Simulation summary

SiPh(OMe)3 adsorbed on amorphous SiO2 with 4.1 F per nm², molecularly adsorbed at 0.69 per nm²; r2SCAN+rVV10 (remark: one small patch, and a learned potential made the glass; the surface is metastable, as it has a lower form); deformation energy of the surface: 0.07 eV; deformation energy of the adsorbate: 0.05 eV; interaction energy of the deformed adsorbate and surface: -1.00 eV; nonlocal dispersion term of the adsorption energy: -0.70 eV
Co(CO)3(NO) adsorbed on amorphous Al2O3 with 7.2 OH per nm², coverage 0.90 per nm², intact; r2SCAN+rVV10 (remark: one small patch, and a learned potential made the glass; the surface is metastable, as it has a lower form); deformation energy of the surface: 0.05 eV; deformation energy of the adsorbate: 0.01 eV; interaction energy of the deformed adsorbate and surface: -0.74 eV; nonlocal dispersion term of the adsorption energy: -0.41 eV
BMe3 adsorbed on Si(100)-(2×1), with one Cl on each dimer atom, coverage 0.85 per nm², intact; r2SCAN+rVV10; deformation energy of the surface: 0.00 eV; deformation energy of the adsorbate: 0.00 eV; interaction energy of the deformed adsorbate and surface: -0.28 eV; nonlocal dispersion term of the adsorption energy: -0.19 eV